With LC-ωPBE-D3(BJ)/SMD//B3LYP-D4, we obtain for the aqueous cleavage of the Ga-O bond of Ga(OH)2(H2O)-OIn(OH)2(H2O) (a cluster model of an oxide of In, Ga, Zn or Sn, such as IGZO or ITO) by HF2⁻ (3 further explicit waters, etchant at 1 mol/L, an alternative to the lowest path found, a path on which the metal first binds the new group) (remark: this method missed its lab check; the metal has fewer neighbors than in many solids, so may react far more easily than its film; the metal may hold too few waters; ωB97M-V's barriers on metals are below measured ones; forms with a further bridge, which can be much lower, were left out) a maximum Gibbs energy rise from the reactants or any minimum to a later transition state at 25 °C of 36.8 kJ/mol.
Calculations on a tungsten–vacancy defect pair (W(In)–V(Ga)) in indium gallium zinc oxide InGaZnO₄ (P2/m, no. 10) (Ga and Zn ordered in rows, charge -1, spin 1/2, on the In site with 6 O at a mean 2.19 Å, about C1 symmetry, nucleus: Ga with 5 O at 1.79 to 2.14 Å, 3.62 Å from the atom with the most spin) with DD-PBE0 on HSE06 geometries (remark: sensitive to the k-mesh; the sign means little, as η is near 1) yield a ⁶⁹Ga nuclear quadrupole coupling eQV_zz/h of -41.2 MHz.
With DFT-r2SCAN, we obtain for a beryllium–silicon defect pair (Be(Al)–Si(Al)) in wurtzite AlN (Cs-symmetric defect, net charge +1) a ⟨d(Be–N)⟩ over 2 N neighbors of the defect Be of 1.703 Å, a ⟨d(Si–N)⟩ over 4 N neighbors of the defect Si of 1.779 Å and a total spin magnetic moment of 1 μ_B.
With DD-RSH-CAM, we obtain for a gadolinium dopant on a lithium site (Gd(Li)) in ferroelectric LiNbO₃ (R3c, no. 161) a minimum Gd–O interatomic distance in charge state +2 of 2.21 Å, an off-center displacement of Gd (charge state +2) of 0.40 Å, a minimum Gd–O interatomic distance in charge state +1 of 2.20 Å and an off-center displacement of Gd (charge state +1) of 0.51 Å.
With CCSD(T)//ωB97X-D3(BJ), we obtain for the gas-phase dissociative ionization e⁻ + FeCp(NH2) → Fe(NH2)⁺ + Cp + 2 e⁻ (remark: not checked against measurements) a reaction threshold energy from thermochemistry at 0 K of 11.11 eV.
With DFT-r2SCAN, we obtain for a carbon–selenium defect pair (C(P)–Se(P)) in zinc-blende InP (F-43m, no. 216) (defect charge of 0) (remark: such values missed their lab check, which had only other elements; one k-point can split like atoms by about 0.3 eV) a P 2p ΔBE (initial state, defective minus perfect crystal, 4-atom average at 5.4 Å from the defect center) of -0.11 eV, a defect-induced change in the 2p binding energy of one phosphorus atom 6.2 Å from the center of the defect (initial-state model, relative to the perfect crystal) of -0.11 eV and a defect-induced change in the 2p binding energy of one phosphorus atom 6.3 Å from the center of the defect (initial-state model, relative to the perfect crystal) of 0.12 eV.
With DFT-r2SCAN, we obtain for a Ga atom (bonded to 5 O; 3.07 Å from the defect) at interstitial H (charge -1; as a hydroxyl; nearest metals Ga at 2.2 Å, In at 2.6 Å, Ga at 2.8 Å, Ga at 2.8 Å and Ga at 3.1 Å) in amorphous In-Ga oxide (In:Ga = 1:5) (remark: not checked against measurements; a learned potential made the glass; metals trap two of the electrons, and in HSE06 such forms are almost never as stable as charge +1; includes a lasting rearrangement of the glass; without the cell's charged background, about 0.2 eV higher per unit of positive charge; with the core hole its sign may differ) an initial-state Ga 1s core-level binding energy shift relative to the Ga average in the defect-free film of -0.40 eV and a defect-induced initial-state shift in the Ga 1s binding energy of the same atom of -0.20 eV.
With HSE06 on r2SCAN geometries, we obtain for an In atom (bonded to 6 O; 3.55 Å from the defect) at an O vacancy (charge +2; the missing O was bonded to 2 In and 1 Ga; nearest metals Ga at 1.8 Å, In at 2.0 Å, In at 2.5 Å, In at 3.4 Å and Zn at 3.5 Å) in a-InGaZnO (In:Ga:Zn = 3:1:1) (remark: such values missed their lab check, which had only other elements; a learned potential made the glass; includes a lasting rearrangement of the glass) a QCC C_Q for In-115 of 78 MHz.
With DD-r2SCAN, we obtain for S on O's site next to a vacancy of O in beta-Ga2O3 (C2/m) (on the O site with 3 Ga neighbours at a mean 1.91 Å and the O site with 3 Ga neighbours at a mean 1.87 Å, net spin 1 μB at charge +1 and 0 μB at charge 0, in a metastable form at charge +1) (remark: one charge is never the lowest (negative U); such values missed their lab check) a lattice relaxation energy in charge state +1, starting from the relaxed structure of charge state 0 of 1.20 eV, a Huang–Rhys factor on the q = +1 potential energy surface, starting from the q = 0 structure of 43, an effective phonon energy at charge +1, +1/0 configuration coordinate of 23 meV, a lattice relaxation energy in charge state 0, starting from the relaxed structure of charge state +1 of 1.38 eV, a Huang–Rhys factor on the q = 0 potential energy surface, starting from the q = +1 structure of 41 and an effective phonon energy at charge 0, +1/0 configuration coordinate of 29 meV.
Calculations on rhodium in an interstitial position (Rhᵢ) in zinc-blende GaAs (spin-polarized, total moment 2 μB at charge state +1 and 1 μB at charge state 0) with DFT-HSE06 (remark: such values missed their lab check) yield a luminescence band width at 0 K for capture of an electron by the defect with charge +1 of 0.08 eV and a 0 K emission peak width (FWHM) for capture of a VBM hole by the 0 charge state of 0.13 eV.
Calculations on CHCCHCHCCH* on Rh(100) with optB88-vdW//rev-vdW-DF2 (remark: the same calculation in rev-vdW-DF2 missed its lab check) yield an E_ads (negative if bound) of -6.30 eV and a formation energy relative to CH₄(g) and H₂(g) of 4.93 eV.
With LAK on r2SCAN geometries, we obtain for Pmc21 MgZnO₂ doped with 1.3×10^21 cm^-3 Al on Mg sites (6.25% substitution) (ordered-alloy model without spin-orbit coupling, periodic arrangement of neutral dopant atoms, undoped bulk r2SCAN cell dimensions) (remark: not checked against measurements) a doping-induced valence band edge shift (aligned at the host cores) of -0.050 eV, a band-unfolding weight of the VBM state of 94 %, an Al contribution to the valence band maximum of 0.1 %, a shift of the conduction band minimum on doping, referenced to the host atomic cores of -0.090 eV, an unfolded spectral weight of the conduction band minimum of 99 % and a percentage contribution of aluminum to the conduction band minimum (CBM) of 1.3 %.
Calculations on Ga in solid solution in tantalum nitride TaN (P-62m, no. 189) (rich limits from the elemental reference phases or the onset of spontaneous vacancy formation, neglecting secondary compound phases) with optB86b-vdW on r2SCAN geometries (remark: the same calculation in r2SCAN missed its lab check; may not be converged with the cell's size; this route is in doubt) yield an activation energy for Ta-vacancy-mediated diffusion at equilibrium under Ta-rich conditions, referenced to the most stable site of 7.36 eV and an equilibrium activation energy Q for diffusion via Ta vacancies in the N-rich limit, measured from its lowest-energy site of 4.68 eV.
With PBE0-D3(BJ)//ωB97X-D3(BJ), we obtain for the gas-phase exchange SiH₂(CH₃)(N(CH₃)₂) + SiH₄ = SiH₃N(CH₃)₂ + SiH₃CH₃ (remark: not checked against measurements) an activation enthalpy at 298 K relative to the separated reactants on the singlet surface of 240.0 kJ/mol.
With r2SCAN+rVV10, we obtain for the band of the rock of CH3 bonded to C (mixed with the C-C stretch of CH3 bonded to C; rock of CH2 bonded to C and N; the 2nd highest in wavenumber of 7 such; 6 modes per cell) at the reacting site after the step O-H* + Hf(NEt2)4 → O-Hf(NEt2)3* + HNEt2 on SiO₂(101) (α-cristobalite, 4.9 single silanols/nm²) (A_cell = 1.6 nm²) (remark: such values missed their lab check in r2SCAN+rVV10; the product may have lower forms) an intensity-weighted band centre (harmonic) of 1091 1/cm.
Calculations on an ordered monolayer of the silanetriol C8H20O3Si (O-H* + R-Si(OH)3 → O-Si(OH)2R* + H2O, R = octyl) on hydroxylated wurtzite ZnO(0001), with 5.6 bridging OH per nm² (3.7 molecules per nm², 2 per cell) with rev-vdW-DF2 (remark: this kind of calculation missed its lab check; the polar slab has an unscreened field; such tilts were far too large; the silanes aren't cross-linked; protons moved, so the layer isn't quite the equation's product; includes a rearrangement of the surface) yield an avg. tail tilt vs. surface normal of 45 °.
With r2SCAN+rVV10//rev-vdW-DF2, we obtain for the reaction SiH2Cl2* → SiH2Cl* + Cl* on Ni-terminated δ-Ni2Si(100) (axes b < a < c) precovered with 5.7 Cl per nm² (1.05 nm² cell) (remark: not checked against measurements; the layer rearranges into a higher form than its reference, and a lower one may exist) a ΔEr (each adsorbed species calculated separately) of -0.25 eV.
Calculations on the reaction Ti(N(CH3)2)3(Cp)* → Ti(CH3NCH2)(N(CH3)2)2(Cp)* + H* on Si-terminated C54-TiSi2(111) precovered with 13.2 H per nm² (1.82 nm² cell) with harmonic transition-state theory on optB88-vdW//rev-vdW-DF2 (remark: the same calculation in rev-vdW-DF2 missed its lab check on clean surfaces' barriers; the layer has a lower arrangement that the search missed; the surface itself rearranges; counts from the reactant's rearranged layer; the top may be too high, as its layer is in a higher form than the reactant's; the search may have missed a lower arrangement of the layer; may include a further rebuilding of the surface; no saddle, and the path may rise further; may be too fast, as any rise to the separated fragments isn't counted) yield a decadic logarithm of the reactive sticking coefficient at 300 °C in the absence of blocking by the layer of -8.1.
With DFT-HSE06, we obtain for a carbon–fluorine defect pair (C(O)–F(O)) in α-Al₂O₃ (R-3c, no. 167) (lowest-energy structure taken separately for each charge) (remark: the pair may not be bound; the spin is unsure; its two charges lie on unlike sites or axes; not checked against measurements) an ε(+/2+) − Ev of 2.59 eV, a rate of change with pressure of ET − EV for the (+2/+1) level of -7 meV/GPa and a pressure coefficient of the energy separation from the (+2/+1) level up to the CBM of 58 meV/GPa.
With rev-vdW-DF2, we obtain for CH₂OH on O-precovered Ru(0001) (5.9 O/nm²) (lateral cell area: 1.02 nm²) a Bader charge on the adsorbate (net) of -0.14 e, a work-function difference between the surface with and without the adsorbate of -0.44 eV and a largest harmonic frequency of the adsorbed species of 3553 1/cm.
With ωB97X-D3(BJ), we obtain for the product complex of the gas-phase protolysis Rh(MeCp)(chd) + PH3 → Rh(PH2)(chd) + MeCpH (singlet; MeCpH: 1-methylcyclopentadiene, chd: 1,3-cyclohexadiene) a Rh–C distance (bond broken in the reaction) of 2.15 Å, a Mayer bond order for the rhodium–carbon bond that undergoes cleavage in the reaction of 2.03, a H–P distance (bond broken in the reaction) of 2.49 Å, a Mayer bond order for the hydrogen–phosphorus bond that undergoes cleavage in the reaction of 0.00, a rhodium–phosphorus distance for the bond that the reaction forms of 2.40 Å and a Rh-P Mayer bond order (bond formed by the reaction) of 0.81.
With PBEsol on HSE06 geometries, we obtain for a boron–titanium defect pair (B(Mg)–Ti(Mg)) in rock-salt MgO (charge 0, spin 3/2, about C1 symmetry, nucleus: O with 4 Mg at 1.97 to 2.08 Å and 1 Ti at 2.08 Å, 2.08 Å from the atom with the most spin) (remark: a state with opposed spins is lower; the ground state is unsure) a ¹⁷O hyperfine coupling (Axx + Ayy + Azz)/3 of -14.0 MHz, a ¹⁷O anisotropic hfi parameter (A∥ − a)/2 of -2.89 MHz, a nuclear quadrupole coupling constant of ¹⁷O of 2.09 MHz and a site spin magnetisation (Voronoi-cell integration) of 0.073 electrons.
Calculations on the reaction Ru(CH2C(CH)CH2)* → Ru* + CH2C(CH)CH2* on Al/Ru-terminated RuAl(110) with r2SCAN+rVV10//rev-vdW-DF2 (remark: this method puts whole depositions too far uphill; the slab's lower magnetic state isn't used) yield a ΔEr (each adsorbed species calculated separately) of 0.56 eV.
With LC-ωPBE-D3(BJ)/SMD//B3LYP-D4, we obtain for neutral hydrolysis in water of the Si–C linkage in SiF₃–CH₂Cl (cluster model of a low-k film as made or after plasma exposure) (associative pathway in pure water, 3 extra explicit H2O) (remark: this method missed its lab check; the change with temperature is unreliable) a log₁₀(k_TST/s⁻¹) per bond (pure H₂O, 80 °C) of -9.0 and a log₁₀(k_TST/s⁻¹) per bond (pure H₂O, 160 °C) of -6.4.